Simulation summary

When magnesium cobalt germanide (Mg3Co4Ge3) (space group P4/nmm, no. 129) is calculated with r2SCAN (remark: the magnetic order is undecided), the net magnetic moment μ is 0.25 Bohr magnetons per atom.

We ran r2SCAN on ZrTi3Mn6Cu2 intermetallic (space group P3m1, no. 156) and found that its net magnetic moment μ is 1.20 Bohr magnetons per atom.

We ran r2SCAN on CaLa3Mg5 intermetallic (space group I41/amd, no. 141) (remark: the magnetic order is undecided) and found that its net magnetic moment μ is 0.00 Bohr magnetons per atom.

When Ti2GeWN6 (space group P21/c) is calculated with r2SCAN, the net magnetic moment μ is 0.00 Bohr magnetons per atom.

We ran r2SCAN on scandium tungsten boride (Sc2WB6) (space group R-3m, no. 166) and found that its net magnetic moment μ is 0.00 Bohr magnetons per atom.

We ran r2SCAN+U+rVV10 on Ni2SnO5 (space group P2/m) (remark: the magnetic order is undecided) and found that its net magnetic moment μ is 0.03 Bohr magnetons per atom.

When magnesium mercury oxide (Mg2HgO3) (space group P3m1, no. 156) is calculated with r2SCAN+rVV10, the net magnetic moment μ is 0.00 Bohr magnetons per atom.

We ran r2SCAN on ZnWN2 (space group P3m1) and found that its net magnetic moment μ is 0.00 Bohr magnetons per atom.

When La3Co4Ni11 intermetallic (space group Cmmm, no. 65) is calculated with r2SCAN, the net magnetic moment μ is 0.58 Bohr magnetons per atom.

We ran r2SCAN on Co2TiIn intermetallic (space group Fm-3m, no. 225) and found that its net magnetic moment μ is 0.00 Bohr magnetons per atom.

When iseite (Mn2Mo3O8) is calculated with r2SCAN+U, the net magnetic moment μ is 0.00 Bohr magnetons per atom.

We ran r2SCAN on strontium molybdenum oxide (SrMo2O7) (space group Cmc21, no. 36) and found that its net magnetic moment μ is 0.00 Bohr magnetons per atom.

We ran r2SCAN+U on ruthenium vanadium oxide (RuV2O5) (space group Pc, no. 7) and found that its net magnetic moment μ is 0.38 Bohr magnetons per atom.

When tin niobium oxide (SnNb2O5) (space group P2/c, no. 13) is calculated with r2SCAN+rVV10 (remark: the magnetic order is undecided), the net magnetic moment μ is 0.00 Bohr magnetons per atom.

When strontium yttrium gallium telluride (SrYGaTe4) (space group P-31m, no. 162) is calculated with r2SCAN, the net magnetic moment μ is 0.00 Bohr magnetons per atom.

We ran r2SCAN on calcium titanate (CaTiO3) (space group R3c, no. 161) and found that its net magnetic moment μ is 0.00 Bohr magnetons per atom.